compound, system, theory, remark, result
hexagonal lanthanum sesquioxide, "Co(La), net magnetization 5 μB (q = +3), 6 μB (q = +2)", HISS, the same atoms are lower as another defect; may be a broken-symmetry spin state; the spin is unsure; the host itself traps this carrier about as well; this method missed its lab check, transition level above valence band (+3/+2) 1.04 eV; transition level below conduction band (+3/+2) 4.85 eV
solid Cr(thd)2(bipy), "molecular crystal, space group Pbcn, 4 formula units per primitive cell", r2SCAN+rVV10//rev-vdW-DF2, the same calculation in rev-vdW-DF2 missed its lab check on differences between like compounds, static sublimation energy (no vibrations) 176.7 kJ/mol; sublimation enthalpy at 298 K (estimated as the static energy minus 2RT) 171.7 kJ/mol
Ge diffusion along the [1-100] symmetric tilt boundary with a (11-21) boundary plane in hcp Ru, -, r2SCAN, this method missed its lab check, migration barrier of the pair of substitutional Ge and a vacancy on Ru sites (along [1-100]) 1.50 eV; migration barrier of the pair of substitutional Ge and a vacancy on Ru sites (along [11-2-6]) 1.55 eV
amorphous Y2Si2O7, "one Kr atom, at one cell's bottleneck, in a ring of 2 Y, 3 Si and 5 O atoms, centred 1.69 Å from the nearest atom of the undisturbed glass, closest contact Kr to O 2.53 Å", transition-state theory on r2SCAN+rVV10, not checked against measurements; a learned potential made the glass; bonds of the glass change; uncertain by an order of magnitude or more; a real film may be far more permeable, "log10 of the permeability in mol/(m s Pa) (that cell's, dilute gas, 25 °C) -79.0; log10 of the permeability in mol/(m s Pa) (that cell's, dilute gas, 200 °C) -55.2; log10 of the permeability in mol/(m s Pa) (that cell's, dilute gas, 400 °C) -43.1; log10 of the permeability in mol/(m s Pa) (that cell's, dilute gas, 900 °C) -30.9"
adsorbate-free W(110), "Br atom (bonded to 3 W of the surface; one of 2 alike) of reacted TiBr4 (split into Br2Ti (on W) and 2 × Br (on W)), adsorbed at a surface density of 0.88 × 10¹⁴ per cm²", r2SCAN+rVV10, other products may be lower, shortest bond length Br-W (to the surface) 2.66 Å; longest bond length Br-W (to the surface) 2.74 Å; height above the adsorbate-free surface's top heavy atom 2.1 Å
amorphous In2O3, "O atom (bonded to 3 In; to 4 In without the defect; 3.63 Å from the defect) at interstitial H (charge +1; as a hydroxyl; nearest metals In at 2.4 Å, In at 2.7 Å, In at 2.7 Å, In at 2.8 Å and In at 2.8 Å)", LAK on r2SCAN geometries, such values missed their lab check; a learned potential made the glass, quadrupole coupling C_Q of ¹⁷O 3.21 MHz
clean monoclinic ZrO2(-111) surface, "surface Zr atom (bonded to 6 O, and to Cl of the adsorbate; 1.3 Å below the adsorbate-free surface's top heavy atom; one of 4 alike) beside reacted SiMeCl3 (split into CH3Cl2Si (on O and Zr) and Cl (on Zr)), adsorbed at a surface density of 0.75 × 10¹⁴ per cm²", r2SCAN on r2SCAN+rVV10 geometries, other products may be lower, "Bader charge of Zr (ground state) 2.63 e; Bader charge of Zr (with the core hole, counting its charge) 2.66 e; range of the initial-state Zr 3d5/2 shifts over the like atoms (highest less lowest) 0.37 eV"
cleavage of the Sn–O bond by HF in water for the Sn(OH)3-OSn(OH)3 cluster model of SnO2, "6 additional explicit waters, etchant concentration 1 mol/L, via initial coordination of the entering group to the metal", r2SCAN-D4/SMD//B3LYP-D4, "this method missed its lab check; the change with temperature is unreliable; the vibrations don't confirm a saddle; the metal has fewer neighbors than in many solids, so may react far more easily than its film; the metal may hold too few waters; ωB97M-V's barriers on metals are below measured ones; forms with a further bridge, which can be much lower, were left out", "log10 of the Eyring rate per bond in s⁻¹ (80 °C, 1 mol/L of etchant) 4.6"
β-trisilicon tetranitride, "Hf(Si)–O(i) pair, overall spin moment 1 μB when the defect charge is -1, 0 μB when it is -2, metastable arrangement when it is -2", HSE06, "one charge is never the lowest (negative U); such barriers missed their lab check, and real ones can be far lower", classical capture barrier from the configuration-coordinate curves (electron capture at charge -1) 0.51 eV; Marcus capture barrier (electron capture at charge -1) 0.79 eV; Marcus capture barrier (hole capture at charge -2) 0.16 eV
reactant complex (RC) for the ligand-exchange reaction RuHCl(CO)3 + SiH4 → RuH2(CO)3 + SiH3Cl in the gas phase, multiplicity: singlet, PW6B95-D3(BJ)//ωB97X-D3(BJ), not checked against measurements, enthalpy at 298 K relative to the separated reactants -42.2 kJ/mol
Mn substituting for Si at the (101) twin boundary in C54 TiSi2, "1.24 solute atoms per nm², with a the shortest axis and c the longest", PBEsol, not checked against measurements, segregation energy from the same sort of site in bulk TiSi2 (negative if bound) (most stable site) -0.79 eV
"SiO2(101) (α-cristobalite, 4.9 single silanols/nm²)", "those unreacted O-H bonds that were held in place (5 per cell) around the step O-Hf(C5H5)(NMe2)2* → O-HfH(C5H5)(NMe2)* + MeN=CH2 (earlier: HfCp(NMe2)3 binds at O-H and loses NMe2 as HNMe2), simulation cell of 1.6 nm²", finite-field PBEsol, not checked against measurements; the product may have lower forms; each bond is taken as a local mode, "summed infrared intensity of their stretches (after the step, field normal to the surface) 24 km/mol"
Si-N cleavage reaction in silicon nitride wet etching by aqueous H2PO4⁻ (model cluster Si(NH2)(OH)2-N(SiH3)2), "with 3 extra explicit water molecules and 1 M etchant, via an associative route", LC-ωPBE-D3(BJ)/SMD//B3LYP-D4, "this method missed its lab check; the change with temperature is unreliable; probably overstates the barrier, as another protonated group would leave first; ωB97M-V's Si-N barriers are far below those from measured etch rates", "log10 of the Eyring rate per bond in s⁻¹ (80 °C, 1 mol/L of etchant) 6.6; log10 of the Eyring rate per bond in s⁻¹ (160 °C, 1 mol/L of etchant) 6.9"
the reaction MoCl4* → MoCl3* + Cl* on Si-terminated tetragonal MoSi2(112) precovered with 8.1 Cl per nm², 1.24 nm² cell, harmonic transition-state theory on r2SCAN+rVV10//rev-vdW-DF2, "the same calculation in rev-vdW-DF2 missed its lab check on clean surfaces' barriers; the layer has a lower arrangement that the search missed; the surface itself rearranges; may include a further rebuilding of the surface; no saddle, and the path may rise further; may be too fast, as any rise to the separated fragments isn't counted", "log10 of the reaction probability per collision from the gas (300 °C, if the layer doesn't block it) -22.0"
aqueous Si-O scission with the H3PO4/H3O⁺ pair as the etchant (Si(OH)3-OSiH3 cluster for SiO2), "3 extra explicit H2O, [preassociated etchant] = 1 M, associative mechanism", PBE0-D3(BJ)/SMD//B3LYP-D4, this method missed its lab check, "Gibbs energy of the reactant complex relative to the separated reactants (25 °C) 13.2 kJ/mol; Gibbs energy of the first transition state relative to the separated reactants (Si-O forms and 2 H transfers, 25 °C) 69.6 kJ/mol; Gibbs energy of the first intermediate relative to the separated reactants (adduct, 25 °C) 55.0 kJ/mol; Gibbs energy of the second transition state relative to the separated reactants (H transfer, 25 °C) 75.3 kJ/mol; Gibbs energy of the second intermediate relative to the separated reactants (adduct, 25 °C) 67.9 kJ/mol; Gibbs energy of the third transition state relative to the separated reactants (Si-O breaks and H transfer, 25 °C) 72.0 kJ/mol"
amorphous InGaZnO4 with 6.9 OH/nm², "band of the symmetric Si-Cl stretch of Cl bonded to Si (mixed with the skeletal bend at Si bonded to two Cl, O and Si; the 3rd highest in wavenumber of 3 such; one mode per cell) at the reacting site before the step O-Si(SiCl3)Cl2* + H2O → O-Si(SiCl3)Cl(OH)* + HCl (earlier: Si2Cl6 binds at O-H and loses Cl as HCl; SiCl3 = trichlorosilyl), simulation cell of 1.2 nm²", rev-vdW-DF2, "such values missed their lab check in r2SCAN+rVV10; one small patch, and a learned potential made the glass", harmonic wavenumber 354 cm-1